Computed values

Calculations on a sheet of Bi3Sb5S6Se6 with HSE06 hybrid DFT (remark: doubtful) yield an electron affinity χ of 4.45 eV.
With DFT (PBEsol), we obtain for tetragonal CdZn2Te3 (100) (I-4m2) (4.4 Å slab) an electron affinity χ of 3.25 eV.
With HSE06 hybrid DFT, we obtain for tetragonal SrCaPBr (110) (P4/mmm) (9.2 Å slab) an electron affinity χ of 2.37 eV.
Calculations on tetragonal hafnia (100) (3.6 Å slab) with RPBE yield an electron affinity χ of 2.10 eV. As measured, HfO2 (phase not stated) has an electron affinity of 2.7 eV.
With DFT-LDA, we obtain for a two-dimensional structure of δ-gallium selenide (1L) an electron affinity χ of 4.10 eV. When GaSe (phase not stated) is measured, the electron affinity is 3.35 eV.
Calculations on the (11-20) surface of In2GaP3 (P3m1) (4.1 Å film) with HSE06@PBE yield an electron affinity χ of 3.39 eV.
Calculations on hexagonal germania (0001) (5.8 Å slab) with DFT (PBE) yield an electron affinity χ of 6.16 eV.
With PBE+D3, we obtain for the (10-10) surface of wurtzite ZnS (P63mc) (10.0 Å film) an electron affinity χ of 3.82 eV. In experiments on ZnS (cubic, F-43m), the electron affinity is 3.9 eV (298 K).
Calculations on wurtzite aluminum antimonide (11-20) (P63mc) (8.7 Å slab) with rSCAN yield an electron affinity χ of 3.80 eV. As measured, AlSb (zincblende, F-43m) has an electron affinity of 3.65 eV.
Calculations on orthorhombic zinc germanium nitride (100) (13.8 Å slab) with HSE06@PBE yield an electron affinity χ of 4.19 eV.
With DFT-LDA, we obtain for monoclinic yttrium hafnate (010) (C2/m) (14.1 Å slab) an electron affinity χ of 2.14 eV.
Calculations on monoclinic ScGaO3 (100) (C2/m) (12.5 Å slab) with DFT (PBEsol) yield an electron affinity χ of 2.99 eV.
Calculations on a two-dimensional structure of BiSb3SeTe5 with PBE+D4+SOC yield an electron affinity χ of 4.56 eV.
Calculations on rhombohedral ordered In0.5Al0.5P0.5As0.5 (11-20) (R3m) (6.2 Å slab) with HSE06@PBE yield an electron affinity χ of 4.53 eV.
With rVV10, we obtain for a two-dimensional structure of trigonal MoSSe (P3m1) (2 ML) an electron affinity χ of 4.76 eV.
With HSE06@PBE, we obtain for a two-dimensional structure of rhombohedral BiSbSeTe2 (R3m) (1L) (remark: doubtful) an electron affinity χ of 4.20 eV.